Calculated properties

| Formula | Symmetry | Case | Theory | Remark | Result |
|---|---|---|---|---|---|
| PbPoMnO$_{6}$ | P312 | neutral interstitial O, 27-atom host supercell | TM | doubtful | net spin magnetisation per cell 7 μ_B; largest local spin magnetic moment μ$_{spin}$ 2.591 μ_B |
| Al$_{3}$As$_{2}$Sb | Pm | neutral As vacancy (site 1 of 4), 48-atom host supercell | r²SCAN+D3(BJ)-ATM | doubtful | net spin magnetisation per cell 0.500 μ_B; largest local spin magnetic moment μ$_{spin}$ 0.064 μ_B |
| Sr2SnO4 | P42/ncm | Re substituting for Sr, 1 in 8 | r²SCAN+D3(BJ)-ATM | - | net spin magnetisation per cell 3 μ_B |
| In$_{6}$GaNAs$_{6}$ | P1 | neutral antisite As on the In sublattice (site 3 of 6), 42-atom host supercell | TM | doubtful | net spin magnetisation per cell 0.222 μ_B; largest local spin magnetic moment μ$_{spin}$ 0.033 μ_B |
| AcOH | F$\bar{4}$3m | N-on-O substitution, substitution level 1/8 | LAK | - | net spin magnetisation per cell 1 μ_B; largest local spin magnetic moment μ$_{spin}$ 0.560 μ_B |
| rubidium lithium selenide RbLiSe | P4/nmm | neutral H interstitial defect, 24-atom host supercell | PBEsol | - | net spin magnetisation per cell 1 μ_B |
| cesium manganese oxide Cs$_{3}$MnO$_{3}$ | P1 | neutral Cs vacancy (5-fold site), 28-atom host supercell | r2SCAN | - | net spin magnetisation per cell 1 μ_B; largest local spin magnetic moment μ$_{spin}$ 3.185 μ_B |
| nickel orthosilicate (Ni$_{2}$SiO$_{4}$) | Fd$\bar{3}$m | C-on-Si substitution, substitution level 1/4 | r2SCAN | - | net spin magnetisation per cell 16 μ_B; largest local spin magnetic moment μ$_{spin}$ 1.671 μ_B |
| KH$_{2}$CoPO$_{5}$ | Pmn2$_{1}$ | Si-on-P substitution, substitution level 1/4 | r2SCAN | - | net spin magnetisation per cell 13 μ_B; largest local spin magnetic moment μ$_{spin}$ 2.793 μ_B |
| copper manganese gallium selenide Cu$_{2}$MnGaSe$_{4}$ | I$\bar{4}$2m | neutral antisite Ga on the Mn sublattice, 32-atom host supercell | HSE06 | - | net spin magnetisation per cell 12 μ_B; largest local spin magnetic moment μ$_{spin}$ 4.426 μ_B |
| zinc metagermanate (ZnGeO$_{3}$) | Pnma | P-on-Zn substitution, x_P = 25% | HSE06 | - | net spin magnetisation per cell 1 μ_B; largest local spin magnetic moment μ$_{spin}$ 0.326 μ_B |
| Cu$_{2}$MnSiSe$_{4}$ | I$\bar{4}$2m | neutral Cu vacancy, 32-atom host supercell | PBEsol | - | net spin magnetisation per cell 19 μ_B; largest local spin magnetic moment μ$_{spin}$ 4.135 μ_B |